gaseous Si(OMe)4, name: tetramethoxysilane / binary-encounter-Bethe (BEB) theory on Hartree-Fock orbitals with an ωB97M-V threshold (remark: this method missed its lab check) / maximum total EI cross section 19.1 Å²
deposition of CoSi<sub>2</sub>(s) from CoH(PF<sub>3</sub>)<sub>4</sub>(g) and 2/3 Si<sub>3</sub>H<sub>8</sub>(g), releasing 4 PF<sub>3</sub>(g) and 19/6 H<sub>2</sub>(g) / optB88-vdW//rev-vdW-DF2 (remark: this method missed its lab check, putting depositions too far uphill) / ZPE-uncorrected reaction energy (electronic energies only) 0.44 eV / Gibbs free energy of reaction at 200 °C and 1 bar partial pressure of each gas -3.43 eV / Gibbs free energy of reaction at 300 °C and 1 bar partial pressure of each gas -4.15 eV / Gibbs free energy of reaction at 400 °C and 1 bar partial pressure of each gas -4.87 eV
gallium phosphide (F-43m, cubic), Si_Ga at the P core of the 90° Shockley partial dislocation, Burgers vector 1/6⟨112⟩, line along ⟨110⟩, glide plane (111), core structure: glide set, with the double-period reconstruction, one defect per 15.4 Å of line / HSE06 on r2SCAN geometries (remark: not checked against measurements) / lowest-formation-energy charge state in the dislocation core, E<sub>F</sub> at midgap -1 e / most stable charge state in the bulk with the Fermi level at mid-gap 1 e
amorphous In-Ga-O with In:Ga = 1:5, O atom (bonded to 3 Ga at 1.82 to 1.91 Å), pristine structure from quench run 7 / LAK on r2SCAN geometries (remark: such values missed their lab check; a learned potential made the glass) / ¹⁷O QCC (C_Q) 4.28 MHz
amorphous Cu<sub>50</sub>Zr<sub>50</sub> with one Zr atom replaced by Ti, site average / RPBE on r2SCAN geometries (remark: not checked against measurements; a learned potential made the glass; only 1 site gave a value) / site-substitution energy against elemental bulk Ti and Zr 0.25 eV
hydroxylated (001) surface of anatase TiO<sub>2</sub> with 4.7 terminal OH groups per nm², surface Ti atom (bonded to 4 O, and to O of the adsorbate; 1.4 Å below the adsorbate-free surface's top heavy atom) beside adsorbed atomic O, θ = 0.78 nm⁻² / r2SCAN on r2SCAN+rVV10 geometries (remark: the real surface's full reconstruction is left out; a bond of the surface opens) / initial-state Bader charge of Ti (no core hole) 2.26 e / Bader charge on Ti in the core-hole state, including the charge of the hole 2.07 e
corundum (aluminum oxide), Cl incorporated on the O sublattice adjacent to Ge incorporated on the Al sublattice, charge +1, spin 1/2, about C1 symmetry, nucleus: O with 3 Al at 1.86 to 1.98 Å and 1 Ge at 1.95 Å, 1.95 Å from the atom with the most spin / PBEsol on HSE06 geometries (remark: this charge is never the stable one; the sign means little, as η is near 1) / e²qQ/h for ¹⁷O 2.49 MHz
aqueous cleavage of the Si-O bond of Si(OH)-O at a corner of the cube Si8O12, whose other corners bear H (a cluster model of SiO2) by acid hydrolysis with H3O⁺, 1 M etchant, 3 more waters treated explicitly, associative channel / ωB97M-V/C-PCM//B3LYP-D4 (remark: this method missed its lab check; probably too high, as the hydronium must stay beside the bond) / ΔG of the reactant complex vs. separated reactants (25 °C) 44.9 kJ/mol / Gibbs free energy difference ΔG at 25 °C of transition state 1 (Si-O formation accompanied by H transfer) with respect to the sum of the isolated reactants 84.1 kJ/mol / G<sub>rel</sub> of the 1st intermediate (adduct, T = 25 °C, referenced to separated reactants) 84.9 kJ/mol / Gibbs free energy change from the separated reactants to the second intermediate, an adduct, at 25 °C 94.7 kJ/mol / Gibbs free energy of TS3 (Si-O bond cleavage) relative to the separated reactants at 25 °C 98.3 kJ/mol / Gibbs energy ΔG of the post-reactive complex relative to the reactants at infinite separation (25 °C) 50.0 kJ/mol
one Re atom on free-standing monolayer 1H-WSe2 with a vacancy of one W and all its six Se neighbours / RPBE on r2SCAN+rVV10 geometries (remark: the same calculation in r2SCAN+rVV10 missed its lab check; the empty opening is metastable) / E<sub>bind</sub> at the most favourable binding site, free-atom reference, positive when bound 7.17 eV / energy relative to an adatom on the pristine sheet at its deepest site -7.10 eV
unpassivated silicon (100) in the p(2×2) tilted-dimer structure, C atom (in C5H5; bonded to H and 2 C; C-C 1.42 Å) of the adsorbed product of the step MgCp2 → Mg(C5H5)* + C5H5*, θ = 0.85 nm⁻² / r2SCAN+rVV10 (remark: the product may have lower forms) / interatomic distance between bonded C and H atoms 1.08 Å / vertical distance above the highest heavy atom of the adsorbate-free surface 1.8 Å
MoP (P-6m2), Cr migration by the interstitial mechanism / r2SCAN / Q<sub>B</sub>(Cr, TS) from Bader charge analysis 0.67 e / magnetic moment of Cr at the transition state 1.23 Bohr magnetons / relaxation volume at the saddle point 17.6 Å^3 / minimum Cr-Mo distance at the transition state 2.21 Å / minimum Cr-P distance at the transition state 2.45 Å
the gas-phase protolysis InF3 + PH3 → In(PH2)F2 + HF / r2SCAN-D4//ωB97X-D3(BJ) / Δ<sub>r</sub>H(298 K) -32.8 kJ/mol
InGaAs2, recoiling Ga atom, CuAu-ordered zinc blende structure, bonded to 4 As, 144-atom cell at 0 K, kicked about 3° off [100], 51° from pointing at a bonded neighbour, on a line that passes 1.9 Å from the As atom 4.5 Å ahead, one trajectory after a recoil of 17.2 eV / r2SCAN molecular dynamics / PKA displacement magnitude Δr(t = 58.63 fs) 3.44 Å / PKA displacement magnitude Δr(t = 87.43 fs) 4.35 Å / PKA displacement magnitude Δr(t = 130.37 fs) 4.60 Å / PKA displacement magnitude Δr(t = 193.68 fs) 4.73 Å / PKA displacement magnitude Δr(t = 291.18 fs) 4.86 Å / PKA displacement magnitude Δr(t = 440.26 fs) 5.65 Å
HfF<sub>4</sub>(100) plus one HfF<sub>4</sub> unit, reaction Hf* + 4 F* + CO(g) → HfF4(CO)(g) at the added Hf atom (originally bonded to 6 F), simulation cell with a 1.52 nm² cross-section parallel to the surface / ωB97M-V//r2SCAN+rVV10 (remark: not checked against measurements) / ΔE<sub>overall</sub> per atom removed 1.85 eV
Zr_Si substitutional defect near the interface of Hf<sub>0.5</sub>Zr<sub>0.5</sub>O<sub>2</sub>(100) in its orthorhombic phase on amorphous SiO<sub>2</sub>, 1.1 Å deep in the a-SiO<sub>2</sub> layer measured from interface 1, bonded to 4 O / HISS (remark: one site in one model; the same calculation in HSE06 missed its lab check) / (0/-1) charge transition level above the VBM of orthorhombic Hf<sub>0.5</sub>Zr<sub>0.5</sub>O<sub>2</sub> 6.24 eV
zinc-blende Si<sub>0.5</sub>Ge<sub>0.5</sub>, Si vacancy adjacent to H in an interstitial position, ordered alloy, total magnetic moment 0 μB for q = +1 and 1 μB for q = 0 / r2SCAN (remark: one charge would lose its carrier to a band; such energies were too low in their lab check) / vertical luminescence energy for conduction-band electron capture, initial defect charge +1 0.73 eV
pristine Pt(111), W atom (in Cl4W; bonded to 4 Cl, and to 3 Pt of the surface) of the adsorbed product of the step WCl5 → WCl4* + Cl*, θ = 0.94 nm⁻² / r2SCAN+rVV10 (remark: the program warned about the relaxation's electronic state; the product may have lower forms) / length of the shortest tungsten–chlorine bond 2.28 Å / maximum W–Cl bond length 2.63 Å / length of the shortest bond from tungsten to surface platinum 2.57 Å / d<sub>max</sub>(W–Pt_surf) 2.63 Å / vertical distance above the highest heavy atom of the adsorbate-free surface 2.2 Å
the intermediate in the aqueous cleavage of the Si-C bond of Si(OH)3-CF3 (a cluster model of a low-k film, as made or after a plasma) by HF, 3 further explicit waters, etchant at 1 mol/L, associative path; at this point: adduct / ωB97M-V/SMD//B3LYP-D4 / Wiberg bond order between the central Si and the leaving C 0.59 / IAO partial charge of the central Si 1.79 e / IAO charge on the leaving C 0.54 e / Wiberg bond index of the newly formed Si–F bond 0.49
amorphous In-Zn oxide (In:Zn = 1:2), O atom (neighbours Zn at 1.93 Å (which has 4 O), Zn at 1.97 Å (4 O), Zn at 1.97 Å (4 O), In at 2.20 Å (5 O); 2.74 Å from the defect) at an O vacancy (charge 0; the missing O was bonded to 2 In and 2 Zn; nearest metals Zn at 1.7 Å, In at 2.1 Å, In at 2.1 Å, Zn at 2.7 Å and Zn at 3.3 Å) / r2SCAN ΔSCF (remark: not checked against measurements; a learned potential made the glass; it may ionize in a larger cell) / O 1s core-level binding energy shift relative to the O average in the defect-free film 0.19 eV
hafnia (Pca2<sub>1</sub>, orthorhombic), C incorporated on the O sublattice adjacent to F incorporated on the O sublattice, charge +2, spin 1/2, on the O site with 3 Hf at a mean 2.10 Å and the O site with 3 Hf at a mean 2.10 Å, about C1 symmetry, nucleus: Hf with 6 O at 2.09 to 2.30 Å and 1 C at 2.23 Å, 2.23 Å from the atom with the most spin / PBEsol on HSE06 geometries (remark: the electron may be partly the host's own) / spin density integrated over the atom's Voronoi cell 0.050 electrons
magnesium oxide (Fm-3m, cubic), Ti incorporated on the Mg sublattice adjacent to a Mg vacancy, charge -2, spin 1, about C2v symmetry, nucleus: O with 6 Mg at 2.09 to 2.11 Å, 4.65 Å from the atom with the most spin, mean of 4 alike / r2SCAN on HSE06 geometries / e²qQ/h for ¹⁷O -0.09 MHz / spin density integrated over the atom's Voronoi cell 0.001 electrons
hydroxylated bixbyite In<sub>2</sub>O<sub>3</sub>(111) with 3.4×10¹⁴ cm⁻² bridging OH groups, reaction O-H* + InMe2Cl → O-InMeCl* + CH4 (first ligand exchange), cell cross-section 1.78 nm² parallel to the surface / RPBE//r2SCAN+rVV10 (remark: not checked against measurements) / adsorption energy of the reactant before it reacts (negative values mean binding) -0.56 eV / energy of reaction between isolated reactants and isolated products -1.41 eV / reaction energy from separated reactants to adsorbed products, before desorption -1.33 eV / product desorption energy -0.07 eV
SiHCl<sub>3</sub>* dissociation into SiHCl<sub>2</sub>* and Cl* on Si-terminated NbSi<sub>2</sub>(10-12) with 16.9 preadsorbed Nb atoms per nm², 1.53 nm² of surface per periodic cell / harmonic transition-state theory on rev-vdW-DF2 (remark: this method missed its lab check on clean surfaces' barriers; the surface itself rearranges; counts from the reactant's rearranged layer; the layer is metastable; the path may rise further; only an estimate, as no saddle converged; may be too fast, as any rise to the separated fragments isn't counted; a reactant or product has no intact minimum) / log10 of the reaction probability per gas-surface collision at 300 °C 0.0
(0001) face of beta-Si<sub>3</sub>N<sub>4</sub> bearing 6.0 OH and 6.0 NH species per square nanometre, C atom (in C12H33N4Zr; bonded to 2 H, N and C; C-N 1.45 Å, C-C 1.52 Å; one of 3 alike) of reacted Zr(NEtMe)4 (turned into C12H33N4Zr (with H from the slab, on O)), θ = 0.67 nm⁻² / PBEsol ΔSCF on r2SCAN+rVV10 geometries (remark: not checked against measurements; the surface is metastable, as it has a lower form; other products may be lower) / C 1s core-electron binding-energy shift referenced to the C with 2 H, N and C neighbours in gas-phase TEMAZr -0.19 eV